According to DFT-PBEsol, the (001) surface of CsBeF3 (space group P212121) (12.9 Å film) has a theoretical lowest direct band-gap energy E_dir of 6.535 eV.

According to MS-B86bl, a Se atom occupying a P lattice site in orthorhombic B4N3P (space group Amm2) (1 in every 8 substituted) (remark: doubtful: it includes the strain energy of another functional's geometry) has an energy of substitution of 3.63 eV.